Computed values

| crystal | space group | theory | result |
|---|---|---|---|
| MgMo2O4 | Fd-3m | r²SCAN | magnetic moment per atom 0.00 μB per atom |
| monoclinic Re3FeMn3F21 | Cc | r2SCAN+U | crystal density 5.10 g/cc; decomposition energy ΔEd (compound minus competing phases) 23 meV per atom |
| tetragonal Be4As2S | P-4m2 | r2SCAN+rVV10 | K0 88 GPa |
| tetragonal Zr2Ca3As3 | I4/mmm | r²SCAN | magnetic moment per atom 0.00 μB per atom |